With r²SCAN+rVV10 shifted to the HSE06 gap, we obtain for RbBaAs₃ (space group C2/m, monoclinic) a long-wavelength index of refraction of 2.82, a high-frequency dielectric constant of 7.95, a refractive index at 589 nm of 2.98, a birefringence in the long-wavelength limit of 0.397, a birefringence at 589 nm of 0.538 and a direct-transition absorption onset at α = 1 × 10⁴ cm⁻¹ of 1.02 eV. Calculations on PaOSI (space group R3m, rhombohedral) with r²SCAN shifted to the HSE06 gap with spin–orbit coupling yield a long-wavelength index of refraction of 2.84, a high-frequency dielectric constant of 8.09, a refractive index at 589 nm of 3.23, a birefringence in the long-wavelength limit of 0.232, a birefringence at 589 nm of 0.204 and a direct-transition absorption onset at α = 1 × 10⁴ cm⁻¹ of 1.30 eV. Calculations on Ge₃Si₂O(PO₄)₆ (space group P3̄1c, trigonal) with r²SCAN shifted to the HSE06 gap yield a long-wavelength index of refraction of 1.57, a high-frequency dielectric constant of 2.47, a refractive index at 589 nm of 1.58, a birefringence in the long-wavelength limit of 0.003, a birefringence at 589 nm of 0.003 and an Abbe value of 81. Calculations on Mg2In2Se4S (space group P-3m1) with r²SCAN+rVV10 shifted to the HSE06 gap yield a long-wavelength index of refraction of 2.49, a high-frequency dielectric constant of 6.18, a refractive index at 589 nm of 2.70, a birefringence in the long-wavelength limit of 0.210, a birefringence at 589 nm of 0.374 and a direct-transition absorption onset at α = 1 × 10⁴ cm⁻¹ of 2.12 eV. Calculations on CaBi2O4 (space group C2/m) with r²SCAN shifted to the HSE06 gap yield a long-wavelength index of refraction of 2.15, a high-frequency dielectric constant of 4.61, a refractive index at 589 nm of 2.23, a birefringence in the long-wavelength limit of 0.146, a birefringence at 589 nm of 0.160 and an Abbe value of 19. Calculations on Cd3SeF4 (space group Cc) with r²SCAN shifted to the HSE06 gap yield a long-wavelength index of refraction of 1.89, a high-frequency dielectric constant of 3.55, a refractive index at 589 nm of 1.95, a birefringence in the long-wavelength limit of 0.015, a birefringence at 589 nm of 0.013 and an Abbe value of 17. With r²SCAN+U shifted to the HSE06 gap, we obtain for MnTaO₅ (space group Pnma, orthorhombic) a long-wavelength index of refraction of 2.17, a high-frequency dielectric constant of 4.73, a refractive index at 589 nm of 2.32, a birefringence in the long-wavelength limit of 0.055, a birefringence at 589 nm of 0.079 and an Abbe value of 8.7. With r²SCAN shifted to the HSE06 gap, we obtain for Dy3CuSnSe7 (space group P63) a long-wavelength index of refraction of 2.83, a high-frequency dielectric constant of 7.99, a refractive index at 589 nm of 3.21, a birefringence in the long-wavelength limit of 0.001, a birefringence at 589 nm of 0.080 and a direct-transition absorption onset at α = 1 × 10⁴ cm⁻¹ of 2.18 eV. Calculations on LaScIrO₆ (space group P3̄1c, trigonal) with r²SCAN shifted to the HSE06 gap yield a long-wavelength index of refraction of 2.40, a high-frequency dielectric constant of 5.75, a refractive index at 589 nm of 2.89, a birefringence in the long-wavelength limit of 0.107, a birefringence at 589 nm of 0.283 and a direct-transition absorption onset at α = 1 × 10⁴ cm⁻¹ of 2.20 eV. Calculations on CaSn₂GeTe₄ (space group P2/m, monoclinic) with r²SCAN+rVV10 shifted to the HSE06 gap yield a long-wavelength index of refraction of 4.91, a high-frequency dielectric constant of 24.1, a refractive index at 589 nm of 4.98, a birefringence in the long-wavelength limit of 0.218, a birefringence at 589 nm of 0.809 and a direct-transition absorption onset at α = 1 × 10⁴ cm⁻¹ of 0.83 eV. Calculations on Cs2Pb2TeS2 (space group C2/m) with r²SCAN+rVV10 shifted to the HSE06 gap yield a long-wavelength index of refraction of 2.47, a high-frequency dielectric constant of 6.11, a refractive index at 589 nm of 3.20, a birefringence in the long-wavelength limit of 0.626, a birefringence at 589 nm of 1.818 and a direct-transition absorption onset at α = 1 × 10⁴ cm⁻¹ of 1.95 eV. With r²SCAN shifted to the HSE06 gap, we obtain for Cu₂GeTeS₂ (space group Imm2, orthorhombic) a long-wavelength index of refraction of 3.17, a high-frequency dielectric constant of 10.0, a refractive index at 589 nm of 3.89, a birefringence in the long-wavelength limit of 0.089, a birefringence at 589 nm of 0.733 and a direct-transition absorption onset at α = 1 × 10⁴ cm⁻¹ of 1.32 eV. With r²SCAN+rVV10 shifted to the HSE06 gap, we obtain for Ga2TeSeS (space group Cc) a long-wavelength index of refraction of 2.72, a high-frequency dielectric constant of 7.41, a refractive index at 589 nm of 3.06, a birefringence in the long-wavelength limit of 0.096, a birefringence at 589 nm of 0.174 and a direct-transition absorption onset at α = 1 × 10⁴ cm⁻¹ of 2.11 eV. In experiments on GeSe (Pnma), the refractive index is 4.25 (at 589 nm). With r²SCAN+rVV10 shifted to the HSE06 gap, we obtain for GeSe (space group I4/m, tetragonal) a long-wavelength index of refraction of 3.03, a high-frequency dielectric constant of 9.19, a refractive index at 589 nm of 3.73, a birefringence in the long-wavelength limit of 0.207, a birefringence at 589 nm of 0.610 and a direct-transition absorption onset at α = 1 × 10⁴ cm⁻¹ of 1.82 eV. Calculations on LiCa2CoH6 (space group Fm-3m) with r²SCAN shifted to the HSE06 gap yield a long-wavelength index of refraction of 2.42, a high-frequency dielectric constant of 5.86, a refractive index at 589 nm of 2.77, a direct-transition absorption onset at α = 1 × 10⁴ cm⁻¹ of 2.34 eV, a calculated absorption threshold measured from the band-gap energy of 0.27 eV and a direct-transition absorption onset at α = 10 × 10⁴ cm⁻¹ of 2.56 eV. With r²SCAN shifted to the HSE06 gap, we obtain for RbPuF₆ (space group R3̄, rhombohedral) a long-wavelength index of refraction of 1.56, a high-frequency dielectric constant of 2.44, a refractive index at 589 nm of 1.58, a birefringence in the long-wavelength limit of 0.030, a birefringence at 589 nm of 0.032 and an Abbe value of 50. Calculations on CuCrF₅ (space group C2/c, monoclinic) with r²SCAN+U shifted to the HSE06 gap yield a long-wavelength index of refraction of 1.56, a high-frequency dielectric constant of 2.43, a refractive index at 589 nm of 1.58, a birefringence in the long-wavelength limit of 0.062, a birefringence at 589 nm of 0.069 and an Abbe value of 42. As measured, In2(SO4)3(H2O)5 (phase not stated) has a refractive index of 1.53 (at 589 nm, greatest principal value). Calculations on In₂(SO₄)₃·5H₂O (space group P1̄, triclinic) with r²SCAN+rVV10 shifted to the HSE06 gap yield a long-wavelength index of refraction of 1.56, a high-frequency dielectric constant of 2.44, a refractive index at 589 nm of 1.57, a birefringence in the long-wavelength limit of 0.016, a birefringence at 589 nm of 0.016 and an Abbe value of 76. Calculations on Ag₃CuF₆ (space group P2₁/c, monoclinic) with r²SCAN shifted to the HSE06 gap yield a long-wavelength index of refraction of 2.48, a high-frequency dielectric constant of 6.14, a refractive index at 589 nm of 2.01, a birefringence in the long-wavelength limit of 0.115, a birefringence at 589 nm of 0.384 and a direct-transition absorption onset at α = 1 × 10⁴ cm⁻¹ of 1.63 eV. Calculations on La₃TaO₇ (space group P1̄, triclinic) with r²SCAN shifted to the HSE06 gap yield a long-wavelength index of refraction of 2.03, a high-frequency dielectric constant of 4.13, a refractive index at 589 nm of 2.07, a birefringence in the long-wavelength limit of 0.022, a birefringence at 589 nm of 0.023 and an Abbe value of 36. Calculations on Ba₂YTaO₆ (space group Fm3̄m, cubic) with r²SCAN shifted to the HSE06 gap yield a long-wavelength index of refraction of 2.01, a high-frequency dielectric constant of 4.03, a refractive index at 589 nm of 2.05, an Abbe value of 37, a direct-transition absorption onset at α = 1 × 10⁴ cm⁻¹ of 5.24 eV and a calculated absorption threshold measured from the band-gap energy of 0.26 eV. Calculations on KTiVF₆ (space group C2/c, monoclinic) with r²SCAN+U shifted to the HSE06 gap yield a long-wavelength index of refraction of 1.45, a high-frequency dielectric constant of 2.10, a refractive index at 589 nm of 1.47, a birefringence in the long-wavelength limit of 0.034, a birefringence at 589 nm of 0.053 and an Abbe value of 18. Calculations on Rb₃Y₂PuTe₆ (space group C2/m, monoclinic) with r²SCAN+rVV10 shifted to the HSE06 gap yield a long-wavelength index of refraction of 2.35, a high-frequency dielectric constant of 5.51, a refractive index at 589 nm of 2.54, a birefringence in the long-wavelength limit of 0.156, a birefringence at 589 nm of 0.260 and a direct-transition absorption onset at α = 1 × 10⁴ cm⁻¹ of 2.34 eV. With r²SCAN shifted to the HSE06 gap, we obtain for monoclinic AgSCN a long-wavelength index of refraction of 2.13, a high-frequency dielectric constant of 4.53, a refractive index at 589 nm of 2.22, a birefringence in the long-wavelength limit of 0.414, a birefringence at 589 nm of 0.471 and an Abbe value of 17.